Computed values

Calculations on a defect pair of a scandium dopant on a hafnium site and a tungsten dopant on a hafnium site in monoclinic hafnia (charge 0, spin 1/2, about C1 symmetry, nucleus: Sc with 7 O at 2.05 to 2.31 Å, part of the defect, 3.26 Å from the atom with the most spin) with PBEsol on HSE06 geometries yield a Voronoi atomic spin population ρ of 0.003 electrons.